{"formula": "gas-phase reaction Zn(OtBu)2 + H2O → Zn(OH)(OtBu) + tBuOH", "xc": "ωB97M-V//PBE0-D3(BJ)", "remark": "not checked against measurements; the saddle lies below the separated products; the reactants first form a complex; the barrier from the reactants' complex may be much higher", "enthalpy of activation, ΔH‡, at T = 298 K for a single step, with separated reactants as the zero of enthalpy [kJ/mol]": -24.1, "apparent Gibbs free energy barrier of the single step at 298 K and 1 bar, relative to infinitely separated reactants [kJ/mol]": 24, "apparent Gibbs free energy barrier of the single step at 500 K and 1 bar, relative to infinitely separated reactants [kJ/mol]": 57, "apparent Gibbs free energy barrier of the single step at 700 K and 1 bar, relative to infinitely separated reactants [kJ/mol]": 89}
{"formula": "gas-phase reaction cyclo[C(CH2CH3)(SiH3)CHCHCHCH] → cyclo[C(CHCH3)CHCHCHCH] + SiH4", "xc": "ωB97M-V//PBE0-D3(BJ)", "remark": "this method missed its lab check on main-group barriers", "enthalpy of activation at 298 K for a single step [kJ/mol]": 282.5}